Zr3Au2In [P4/mmm] by PBEsol → DOS near E$_F$ (about ±0.4 eV) 0.884 states/eV per atom
Ni4AuAl3 [P4/mmm] by r2SCAN → DOS near E$_F$ (about ±0.4 eV) 0.467 states/eV per atom
SnZr$_4$Se$_5$Te$_5$ [P3m1, trigonal] by r2SCAN → DOS near E$_F$ (about ±0.4 eV) 0.202 states/eV per atom
RuMn$_4$Ta [F$\bar{4}$3m, cubic] by r2SCAN (remark: doubtful: the average over energy may be far from the value at the Fermi level itself, and can even change the other way) → DOS near E$_F$ (about ±0.4 eV) 1.115 states/eV per atom
Rh$_2$SrP$_2$ [I4/mmm, tetragonal] by HSE06 → DOS near E$_F$ (about ±0.4 eV) 0.458 states/eV per atom
SnAuPd$_4$Cu$_2$ [Amm2, orthorhombic] by MS2 → DOS near E$_F$ (about ±0.4 eV) 0.368 states/eV per atom
CuSrSi$_2$ [P2$_1$/m, monoclinic] by BLYP → DOS near E$_F$ (about ±0.4 eV) 0.334 states/eV per atom
Ba$_5$Ge$_2$Bi [Fmmm, orthorhombic], As$_{\mathrm{Ge}}$, 1 in every 8 substituted by LDA → DOS near E$_F$ (about ±0.4 eV) 0.441 states/eV per atom
Al$_2$PtRu [P4/mmm, tetragonal], neutral V$_{\mathrm{Al}}$, periodic cell with 32 atoms by r2SCAN+SOC → DOS near E$_F$ (about ±0.4 eV) 0.183 states/eV per atom
TaTi$_3$C [C2/m, monoclinic], neutral V$_{\mathrm{Ti}}$ (13-fold site), periodic cell with 30 atoms by r2SCAN+SOC → DOS near E$_F$ (about ±0.4 eV) 0.872 states/eV per atom
Sn$_3$TaS$_6$Se$_2$, two-dimensional (2D) nanosheet by WC → DOS near E$_F$ (about ±0.4 eV) 0.174 states/eV per atom
Mg$_4$SrBa$_5$ [P4/mmm, tetragonal], Sn$_{\mathrm{Mg}}$ (site 1 of 2), 1 in every 16 substituted by PBEsol → DOS near E$_F$ (about ±0.4 eV) 1.073 states/eV per atom